Simulation summary

Formula, Case, Functional, Remark, Result
stack of pseudomorphic Ge on Si(001), interface index 2, HISS, the same calculation in HSE06 missed its lab check, valence band offset (VBM of Ge less that of Si) 1.03 eV
single-layer MoSe2 stacked on polar single-layer CuBiP2Se6, "2×2 MoSe2 on the Cu-free side of a 1×1 polar layer, the latter strained to match with its dipole pointing away from the interface", r²SCAN+rVV10, not checked against measurements, VBO (MoSe2 − polar layer) 0.491 eV; valence band maximum of MoSe2 relative to the vacuum level below the polar layer -5.264 eV; conduction band offset ΔE_c (MoSe2 minus polar layer) 0.383 eV; conduction band minimum of MoSe2 relative to the vacuum level below the polar layer -3.685 eV
a stack of HfO2 on Si(001), "interface 1, the upper (001) face of Si against HfO2", HISS, one small model of the interface; the same calculation in HSE06 missed its lab check, "valence band offset, E_VBM(Si) − E_VBM(a-HfO2) 2.49 eV; electron barrier height from the Si CBM to the amorphous HfO2 CBM 2.46 eV"
monolayer of WS2 atop a polar Al2Se3 monolayer isostructural with α-In2Se3, "2×2 overlayer on a (√3×√3)R30° polar substrate strained to fit, octahedral side up, substrate P↓ (away from WS2)", HSE06 on r²SCAN+rVV10 geometries, not checked against measurements, VBO (WS2 − polar layer) 0.801 eV; valence band maximum of WS2 relative to the vacuum level below the polar layer -4.088 eV; conduction band offset ΔE_c (WS2 minus polar layer) 0.919 eV; conduction band minimum of WS2 relative to the vacuum level below the polar layer -1.758 eV
stack of SiO2 on the polar faces of 4H-SiC (model 2), "interface 1, the Si face, (0001), of 4H-SiC against SiO2", HISS, one small model of the interface; the same calculation in HSE06 missed its lab check, valence band offset (VBM of 4H-SiC less that of amorphous SiO2) 2.60 eV; conduction band offset (CBM of amorphous SiO2 less that of 4H-SiC) 2.27 eV
Al0.25Ga0.75As grown pseudomorphically on GaAs(001), interface index 2, HSE06, the alloy is an ordered stand-in; this method missed its lab check, valence band offset (VBM of GaAs less that of Al0.25Ga0.75As) 0.14 eV
a stack of Si3N4 on the polar faces of GaN, "interface 1, the Ga face, (0001), of GaN against Si3N4", r2SCAN, one small model of the interface; the same calculation in HSE06 missed its lab check, ΔE_V = E_V(GaN) − E_V(a-Si3N4) -0.59 eV; conduction band edge offset between GaN and amorphous Si3N4 (positive when the GaN edge is lower) 1.78 eV
HfO2 on Si(001) with a SiO2 interlayer, "interface 3, the second interface of SiO2 with HfO2", HSE06, one small model of the interface; this method missed its lab check, "valence band discontinuity, E_v of amorphous SiO2 minus E_v of amorphous HfO2 -0.64 eV; conduction-band discontinuity ΔE_c, amorphous HfO2 minus amorphous SiO2 -1.28 eV"
stack of HfO2 on In-terminated InAs(001), "interface 2, the lower cation-terminated (001) face of InAs against HfO2", HISS, one small model of the interface; the same calculation in HSE06 missed its lab check, ΔE_V = E_V(InAs) − E_V(a-HfO2) 2.64 eV; conduction band edge offset between InAs and amorphous HfO2 (positive when the InAs edge is lower) 3.16 eV
stack of amorphous SiO2 on β-Ga2O3(-201), interface index 2, TASK, one small model of the interface; the same calculation in HSE06 missed its lab check, valence band offset (VBM of β-Ga2O3 less that of amorphous SiO2) 0.42 eV; conduction band offset (CBM of amorphous SiO2 less that of β-Ga2O3) 3.86 eV
a stack of amorphous ZrO2 on amorphous Al2O3, interface 1, HSE06, one small model of the interface; this method missed its lab check, "valence band discontinuity, E_v of amorphous ZrO2 minus E_v of amorphous Al2O3 0.05 eV; conduction-band discontinuity ΔE_c, amorphous Al2O3 minus amorphous ZrO2 0.32 eV"
monolayer of PtSe2 atop a polar Ga2Se3 monolayer isostructural with α-In2Se3, "1×1 PtSe2 on the tetrahedral side of a 1×1 polar layer strained to match, P toward PtSe2", HSE06 on r²SCAN+rVV10 geometries, not checked against measurements, VBO (PtSe2 − polar layer) -0.902 eV; valence band maximum of PtSe2 relative to the vacuum level below the polar layer -7.317 eV; conduction band minimum of PtSe2 relative to the vacuum level below the polar layer -5.354 eV
stack of Al2SiO5 on GaN(0001), "interface 1, between Ga-face (0001) GaN and Al2SiO5", HISS, one small model of the interface; the same calculation in HSE06 missed its lab check, ΔE_V = E_V(GaN) − E_V(a-Al2SiO5) 1.03 eV; conduction band edge offset between GaN and amorphous Al2SiO5 (positive when the GaN edge is lower) 1.68 eV
a stack of h-BN on monolayer MoS2, interface 1, HISS, the same calculation in HSE06 missed its lab check, valence band offset (VBM of monolayer MoS2 less that of h-BN) 0.67 eV; conduction band offset (CBM of h-BN less that of monolayer MoS2) 3.43 eV
amorphous La2O3/amorphous SiO2 heterostructure, interface index 2, TASK, one small model of the interface; the same calculation in HSE06 missed its lab check, "valence band discontinuity, E_v of amorphous La2O3 minus E_v of amorphous SiO2 2.23 eV; conduction-band discontinuity ΔE_c, amorphous SiO2 minus amorphous La2O3 1.41 eV"
a stack of amorphous HfO2 on amorphous InGaZnO4, interface 2, HISS, one small model of the interface; the same calculation in HSE06 missed its lab check, "valence band discontinuity, E_v of amorphous InGaZnO4 minus E_v of amorphous HfO2 -0.62 eV; conduction-band discontinuity ΔE_c, amorphous HfO2 minus amorphous InGaZnO4 3.42 eV"